We ran r2SCAN+rVV10 on GeH4 on an initially clean (110) surface of GaAs (coverage 0.74 per nm², intact) and found that its shortest bond length between an H atom of the adsorbate and an Ga atom of the surface is 2.06 angstrom and its maximum change in Ge–H bond length upon adsorption is 0.037 angstrom.